DFT results

Fr2AgBiBr2Cl4 [I4/mmm] | GGA-PBEsol | hole mass (harmonic mean over directions) 0.351 m_e | shear modulus (Hill average) 9.78 GPa | Young's modulus (Hill average) 26.34 GPa | highest zone-centre vibration of the computed cell 247.5 cm⁻¹ | Poisson's ratio (Hill average) 0.347 | longitudinal speed of sound in a polycrystal 2.758 km/s
Sc2Si [P63/mmc] | GGA-PBEsol | volume 18.5 Å³ per atom
Cu2CdSiTe3S [Cm] | GGA-PBEsol | hole mass (harmonic mean over directions) 0.165 m_e | shear modulus (Hill average) 24.29 GPa | Young's modulus (Hill average) 64.41 GPa | highest zone-centre vibration of the computed cell 427.6 cm⁻¹ | energy of mixing from Cu2CdSiS4 and Cu2CdSiTe4 in the I-42m structure 24.18 meV/atom | Poisson's ratio (Hill average) 0.326
SnZn4Se5 [Imm2], +1% biaxial strain in the (001) plane | r²SCAN | static permittivity 12.1
SrCuInS3 [Cmcm] | HSE | energy of formation -1.11 eV per atom
K3Ta2BiO9 [P-3m1], +0.75% biaxial strain in the (0001) plane | r²SCAN | volume 13.3 Å³ per atom
GaAl3SbAs3 [R3m], -3.6% uniaxial strain along [1-100], other dimensions held | mBJ | calculated smallest direct gap 1.248 eV
Fr2LuAgBr6 [Fm-3m], -1.5% uniaxial strain along [110] | GGA-PBEsol | calculated smallest direct gap 3.310 eV